Computed values

* (110) rs-MgO/rs-CaO SL, 1 and 1 cation planes in turn, stress-free: HSE06 on r2SCAN+rVV10 geometries (remark: not checked against measurements) energy relative to 0.5 rock-salt MgO + 0.5 rock-salt CaO 346.4 meV per formula unit